We ran rev-vdW-DF2 on Pd substituting for one Si atom at a depth of 4.6 Å in Si/Ti-terminated C54-TiSi$_2$(131) (axes a < b < c) (remark: this method missed its lab check on pure metals) and found that its substitution energy E$_{sub}$ (Pd on the Si site, elemental solid reference states) is 1.13 eV.
When an O atom (bonded to 3 Ga; 3.17 Å from the defect) at an O vacancy (charge 0; the missing O was bonded to 3 In and 1 Ga; nearest metals Ga at 1.5 Å, In at 2.0 Å, In at 2.4 Å, In at 2.5 Å and Ga at 3.5 Å) in amorphous indium gallium oxide with an atomic In:Ga ratio of 1:1 is calculated with HSE06 on r2SCAN geometries (remark: such values missed their lab check; a learned potential made the glass), the ¹⁷O C_Q is 4.20 MHz.
When an In atom (bonded to 6 O; 3.39 Å from the defect) at an O vacancy holding one H (charge -1; as H on metal; the missing O was bonded to 1 In and 2 Ga; nearest metals Ga at 1.8 Å, Ga at 2.0 Å, In at 2.4 Å, Ga at 2.8 Å and In at 3.1 Å) in amorphous indium gallium oxide with an atomic In:Ga ratio of 2:1 is calculated with LAK on r2SCAN geometries (remark: such values missed their lab check, which had only other elements; a learned potential made the glass; it may ionize in a larger cell; metals trap two of the electrons, and in HSE06 such forms are almost never as stable as charge +1), the indium-115 quadrupolar coupling C_Q is 144 MHz.
We ran rev-vdW-DF2 on SiH$_2$I adsorbed at Co/Si-terminated CoSi(100) with 1.3 nm⁻² of pre-adsorbed iPr-amd (1.56 nm² cell, iPr-amd: N,N'-diisopropylacetamidinate) and found that its d(Si_ads–Co_surf), shortest is 2.23 Å, its shortest bond from adsorbate Si to surface Si is 2.59 Å, its d(H_ads–Co_surf), shortest is 1.58 Å, its d(I_ads–Co_surf), shortest is 2.65 Å, its maximum Si–H bond distance in the adsorbate is 1.75 Å and its internal Si-I bond length of the adsorbate is 2.79 Å.
We ran r2SCAN on HSE06 geometries on the point defect Be$_{\mathrm{C}}$ in diamond (carbon) (charge 0, spin 1, about Cs symmetry, nucleus: C with 4 C at 1.54 Å, 4.45 Å from the atom with the most spin, mean of 2 alike) (remark: in a test radical the isotropic part was over 25% off the all-electron value) and found that its ¹³C isotropic hyperfine parameter a$_{iso}$ is 4.56 MHz and its b(¹³C) (where A∥ = a + 2b) is 1.44 MHz.
We ran r²SCAN on a Ti$_{\mathrm{Hf}}$-N$_{\mathrm{i}}$ pair in baddeleyite-type hafnia (net spin 1 μB at charge -2 and 0 μB at charge -3, in a metastable form at charge -2) (remark: one charge is never the lowest (negative U); the same atoms are lower as another defect; this method missed its lab check) and found that its charge-state transition level (2-/3-) referenced to the VBM is 2.17 eV and its charge-state transition level (2-/3-) under the CBM is 2.42 eV.
When Al(CH$_3$O)(CH$_3$)$_2$ + CH$_3$OH → Al(CH$_3$O)$_2$(CH$_3$) + CH$_4$ (gas-phase protonolysis) is calculated with PBE0-D3(BJ)//ωB97X-D3(BJ), the enthalpy of reaction at 298 K is -131.9 kJ/mol.
When the reaction Al-O + H2 → Al-H + H-O of one molecule with one Al-O bond in Zr$_2$Al$_2$O$_7$ glass (at one 1.73 Å bond picked as typical, with the attacked Al bonded to 4 O, and the leaving O to 2 Al and 1 Zr at angles of 117° and 130° to the bond) is calculated with PBE0-D3(BJ) on r2SCAN+rVV10 geometries (remark: barely checked against measurements; a learned potential made the glass; other bonds change too; probably about 0.2 eV too low, to judge by coupled cluster on molecules; the search is unsure in glasses with a metal; includes the molecule's move from another atom, where it may react more easily; the attacked bond doesn't fully break), the E$_{act}$ with respect to the molecule's most favorable state next to the bond is 0.91 eV.
We ran HSE on V_N defect in the interface region of SiO$_2$ on GaN(1$\bar{1}$00) (6.2 Å into the GaN from interface 1, total charge +1, reaction: the N vacancy + H2 → 2 H on its cations) (remark: one path at one site in one model; the start is hardly a minimum; not checked against measurements) and found that its activation barrier in the forward direction is 0.02 eV and its reaction energy ΔE$_r$ (E$_{FS}$ − E$_{IS}$) is -1.91 eV.
We ran r2SCAN+rVV10 on the reaction Si-Si + HCl → Si-Cl + H-Si of one molecule with one Si-Si bond in non-crystalline SiOₓ of composition x = 1.75 (Si$_{40}$O$_{70}$ cell) (at one 2.35 Å bond picked for a low transition state, with the attacked Si bonded to 3 O and 1 Si, and the leaving Si to 3 O and 1 Si at angles of 102°, 103° and 132° to the bond) (remark: this method missed its lab check on reaction energies; the glass is a bond-switching model) and found that its ΔG$_{rxn}$ (25 °C, each gas at 1 bar) is 0.70 eV, its ΔG$_{rxn}$ (400 °C, each gas at 1 bar) is 1.32 eV and its ΔG$_{rxn}$ (900 °C, each gas at 1 bar) is 2.11 eV.
We ran harmonic transition-state theory on RPBE//rev-vdW-DF2 on *HCOO → *HCO + *O over Pt(111) and found that its log10 of the forward rate constant in s⁻¹ at 200 °C is -5.8, its log10 of the forward rate constant in s⁻¹ at 300 °C is -2.6, its log10 of the forward rate constant in s⁻¹ at 400 °C is -0.3 and its base-10 logarithm of the per-site reverse rate constant in s⁻¹ at 300 °C and unit coverages is 2.9.
We ran r²SCAN on a Ge$_{\mathrm{Zr}}$-Hf$_{\mathrm{Zr}}$ pair in monoclinic zirconium dioxide [P2$_1$/c] (charge -2) and found that its O Bader charge averaged over 2 atoms located 1.3 Å from the center of the defect is -1.31 e, its net atomic charge from Bader analysis for one O atom 2.5 Å from the center of the defect is -1.32 e, its O Bader charge averaged over 2 atoms located 2.6 Å from the center of the defect is -1.33 e, its O Bader charge averaged over 2 atoms located 3.0 Å from the center of the defect is -1.33 e, its net atomic charge from Bader analysis for one O atom 3.3 Å from the center of the defect is -1.36 e and its net atomic charge from Bader analysis for one Zr atom 3.3 Å from the center of the defect is 2.65 e.
We ran RPBE on r2SCAN geometries on substitutional Hf on the Ti site in amorphous Ru$_{50}$Ti$_{50}$ (mean over sites) (remark: not checked against measurements; a learned potential made the glass; only 1 site gave a value) and found that its substitution energy relative to bulk Hf and bulk Ti is 0.29 eV.
We ran r2SCAN with HSE06 band edges + a polaron self-interaction correction on the point defect Ge$_{\mathrm{Se}}$ in Zn$_7$MgSe$_8$ [F$\bar{4}$3m] (an ordered alloy, on the 16e site with 4 Zn neighbours at a mean 2.47 Å) (remark: may be too deep; the host's gap may be too narrow) and found that its charge-state transition level (-/2-) referenced to the VBM is 2.11 eV and its charge-state transition level (-/2-) under the CBM is 0.38 eV.
When an In atom (bonded to 5 O at 2.05 to 2.28 Å) (the lower in coupling of 2 such) in In$_2$O$_3$ in the amorphous phase (defect-free, quenched sample 5) is calculated with r²SCAN (remark: such values missed their lab check, which had only other elements; a learned potential made the glass), the indium-115 quadrupolar coupling C_Q is -150 MHz and the η$_Q$ is 0.64.
When an N vacancy plus H close to the interface between Al$_2$SiO$_5$ and the (0001) face of GaN (0.8 Å into the GaN from interface 2, the N face, (000-1), of GaN against Al2SiO5) is calculated with TASK (remark: one site in one model; one charge is only metastable; its depth differs with its charge; the same calculation in HSE06 missed its lab check), the E(0/-1) − E$_V$, with E$_V$ of GaN is 3.43 eV and the E(-1/-2) − E$_V$, with E$_V$ of GaN is 3.89 eV.
We ran harmonic transition-state theory on optB88-vdW//rev-vdW-DF2 on Ir(CH$_2$CHCH$_2$)$_3$* → Ir(CH$_2$CHCH$_2$)$_2$(CH$_2$CCH$_2$)* + H* on Ir(211) precovered with 7.7 O/nm² (1.82 nm² cell) (remark: the same calculation in rev-vdW-DF2 missed its lab check on clean surfaces' barriers; may be too fast, as any rise to the separated fragments isn't counted) and found that its log10 of the forward rate constant in s⁻¹ at 200 °C is -3.9, its log10 of the forward rate constant in s⁻¹ at 300 °C is -1.2, its log10 of the forward rate constant in s⁻¹ at 400 °C is 0.7 and its log₁₀ of the reaction probability per gas-surface collision at 300 °C, without blocking by the layer is -0.6.
We ran transition-state theory on r2SCAN+rVV10 on the reaction NH3 → NH2* + H* (dissociative adsorption) on bare β-Ga2O3(010) (1.37 nm² cell) (remark: this method missed its lab check on barriers) and found that its log k (base 10, s⁻¹) referenced to the adsorbed state, T = 100 °C is 3.3, its log k (base 10, s⁻¹) referenced to the adsorbed state, T = 200 °C is 5.2, its log k (base 10, s⁻¹) referenced to the adsorbed state, T = 300 °C is 6.5 and its log k (base 10, s⁻¹) referenced to the adsorbed state, T = 400 °C is 7.4.
We ran r²SCAN on the point defect Ca$_{\mathrm{C}}$ in beta-silicon carbide (charge +2, Ca relaxed off the site) and found that its calcium–silicon separation (2 closest Si atoms neighbouring Ca or its initial position) is 2.42 Å, its spring constant for stretching between calcium and each of the 2 closest silicon atoms adjacent to it or to its initial position is 11.2 eV/Å², its calcium–carbon separation (4 closest C atoms neighbouring Ca or its initial position) is 2.53 Å, its spring constant for stretching between calcium and each of the 4 closest carbon atoms adjacent to it or to its initial position is 2.2 eV/Å², its d(Ca–Si) for the 3rd–4th closest Si atoms among the neighbours of Ca and of its original site is 2.74 Å and its longitudinal spring constant between calcium and its 3rd through 4th nearest silicon atoms among the neighbors of its relaxed and initial positions is 5.9 eV/Å².
When GaAs:Zr (F-43m, N_Zr = 3.4×10²⁰ cm⁻³, 1.56% of Ga sites) (periodic array of neutral dopants, at the undoped r2SCAN lattice, no spin-orbit coupling) is calculated with r²SCAN (remark: not checked against measurements; dopant states pin the Fermi level, so the carrier count is an estimate), the Fermi level position above the conduction band edge of the undoped host in the rigid-band approximation (RBA) at the same electron count is 0.179 eV and the DOS(E$_F$) of the pristine host under equivalent rigid-band electron doping is 7.7e+19 per eV per cm³.
When an O atom (bonded to 3 In and 1 Zn at 1.92 to 2.64 Å) in amorphous indium zinc oxide with an atomic In:Zn ratio of 2:1 (defect-free, quenched sample 3) is calculated with HSE06 on r2SCAN geometries (remark: such values missed their lab check; a learned potential made the glass), the ¹⁷O C_Q is 2.73 MHz.
We ran r2SCAN+rVV10 with HSE06 band edges on the point defect Pd$_{\mathrm{Sb}}$ in orthorhombic antimony sulfide (on the 4c site with 5 S neighbours at a mean 2.70 Å) and found that its most positive thermodynamically stable charge state is 1 e and its lowest stable net charge is -3 e.
We ran r2SCAN+rVV10 on the tetragonal (P42/nmc) phase of Hf$_{0.5}$Zr$_{0.5}$O$_2$ doped with Zn on 3.12% of cation sites, with 1.56% of the O sites vacant for charge compensation (clamped to the polar phase's (111) plane at +2% biaxial strain, in its own lowest orientation, one quasi-random Zr16Hf15ZnO63 cell) (remark: the tetragonal cell is distorted, and is tetragonal only on average) and found that its mean Bader charge on Zn atoms is 1.36 e, its mean Bader charge on Hf atoms is 2.73 e, its mean Bader charge on Zr atoms is 2.69 e and its mean Bader charge on O atoms is -1.36 e.
When the pre-reaction complex of the gas-phase ligand exchange MoO(CH$_3$)$_3$Cl + Al(CH$_3$)$_3$ → MoO(CH$_3$)$_4$ + Al(CH$_3$)$_2$Cl (singlet) is calculated with ωB97M-V//ωB97X-D3(BJ) (remark: not checked against measurements), the H − H(separated reactants) at 298 K is -52.1 kJ/mol.
When the point defect La$_{\mathrm{Ca}}$ in cubic calcium fluoride (net spin 1 μB at charge 0 and 0 μB at charge -1, in a metastable form at charge 0) is calculated with HSE06 + one-dimensional multiphonon theory (remark: near or past the s-wave limit, so it only shows fast capture; such values missed their lab check badly, and real capture can be far faster), the electron capture cross section by direct multiphonon emission at 300 K for the defect in charge state 0 is 5.7e-14 cm², the electron capture cross section by direct multiphonon emission at 150 K for the defect in charge state 0 is 8.3e-14 cm², the electron capture cross section by direct multiphonon emission at 450 K for the defect in charge state 0 is 4.5e-14 cm², the nonradiative electron capture coefficient at 300 K, direct multiphonon emission, for a center initially in charge state 0 is 9e-07 cm³/s and the thermal activation energy of σ$_n$ near 300 K, electron capture at q = 0 is -0.01 eV.
We ran harmonic transition-state theory on r2SCAN+rVV10//rev-vdW-DF2 on chlorine-assisted abstraction HCOOH* + Cl* → HCOO* + HCl* on Mo(321) precovered with 7.2 Cl per nm² (1.11 nm² cell) (remark: the same calculation in rev-vdW-DF2 missed its lab check on clean surfaces' barriers; the layer rearranges into a higher form than its reference, and a lower one may exist; the barrier may be too high, as the path starts above the reactants' lowest state) and found that its common logarithm of the rate constant of the forward reaction in s⁻¹ per site, at 200 °C and unit coverages is -7.1, its common logarithm of the rate constant of the forward reaction in s⁻¹ per site, at 300 °C and unit coverages is -3.5 and its common logarithm of the rate constant of the forward reaction in s⁻¹ per site, at 400 °C and unit coverages is -0.9.
When the band of the skeletal bend at C bonded to three C and Ru (mixed with the C-C stretch of CH2 bonded to two C; antisymmetric Ru-C stretch of CH bonded to two C and Ru; the lower in wavenumber of 2 such; one mode per cell) at the reacting site after the step N-H* + Ru(EtCp)(dmpd) → N-Ru(EtCp)* + Hdmpd (dmpd = 2,4-dimethylpentadienyl) on β-Si$_3$N$_4$(0001) with NH$_2$ and NH coverages of 6.0 and 6.0 nm⁻² (1.5 nm² cell) is calculated with r2SCAN+rVV10 (remark: not checked against measurements; the product may have lower forms), the I$_{IR}$ per cell (E ⊥ surface) is 0.3 km/mol.
We ran r2SCAN on r2SCAN+rVV10 geometries on a surface Cu atom (bonded to O; 3.2 Å below the adsorbate-free surface's top heavy atom; one of 6 alike) beside reacted AlMe3 (split into CH3Al (on O), CH3 (on O) and CH3CuO (with CuO from the slab, with no bond to the surface)) on bare Cu2O(111) (coverage 0.81 per nm²) (remark: another termination may be more stable; the surface is metastable, as it has a lower form; includes a rearrangement of the slab; other products may be lower) and found that its ground-state QTAIM charge of Cu is 0.28 e, its Bader charge on Cu in the core-hole state, including the charge of the hole is 0.79 e and its range of initial-state Cu 2p3/2 core-level shifts among like atoms (max − min) is 0.30 eV.
We ran DD-r2SCAN on a Be$_{\mathrm{Ga}}$-Ca$_{\mathrm{Ga}}$ pair in GaN (gallium nitride) (net spin 1 μB at charge -1 and 0 μB at charge -2) (remark: the pair isn't bound at some charges; such values missed their lab check) and found that its E$_{rel}$ (q = -1, from the q = -2 geometry) is 0.67 eV, its Huang–Rhys factor S for relaxation in charge state -1 from the geometry of charge state -2 is 15, its energy of the effective phonon mode at charge -1, 1D configuration coordinate for the -1/-2 transition is 39 meV, its E$_{rel}$ (q = -2, from the q = -1 geometry) is 0.71 eV, its Huang–Rhys factor S for relaxation in charge state -2 from the geometry of charge state -1 is 15 and its energy of the effective phonon mode at charge -2, 1D configuration coordinate for the -1/-2 transition is 41 meV.
When N on C's site with added H near the interface of SiO2 on the polar faces of 4H-SiC (3.9 Å into the 4H-SiC from interface 1, the Si face, (0001), of 4H-SiC against SiO2) is calculated with HSE (remark: one site in one model; the passivant doesn't stay bonded at the defect), the net spin polarization N↑ − N↓ in charge state 0 is 0.00 μ_B.
When the reaction Cu(P(CH3)3)Cp(g) + 1/2 chd(g) → Cu(s) + 1/2 C6H6(g) + CpH(g) + P(CH3)3(g) (chd: 1,3-cyclohexadiene) is calculated with ωB97M-V with measured sublimation enthalpies (remark: this method missed its lab check), the change in enthalpy on reaction, ΔH, at 298 K is -0.36 eV.
When 2H-MoTe$_2$ (space group P63/mmc) with As replacing 1.56% of the Te atoms (4.1×10²⁰ cm⁻³) (bulk layered crystal, periodic array of neutral dopants, at the undoped r2SCAN+rVV10 lattice, no spin-orbit coupling) is calculated with LAK on r2SCAN+rVV10 geometries (remark: not checked against measurements; the sampled k-points may miss some valleys), the E$_{VBM}$ − E$_F$ of the pure host at equal hole concentration with a homogeneous compensating background charge is 0.106 eV.